Simulation summary

We ran DFT-r2SCAN on the (001) face of tetragonal CoPd2 (No. 139) (22.2 Å thick film) and found that its surface energy σ is 1.4 J m-2.

When the (010) surface of Fe4Co3PtNi2 (Amm2) (3.6 Å film) is calculated with DFT-PBEsol, the surface energy σ is 2.7 J m-2.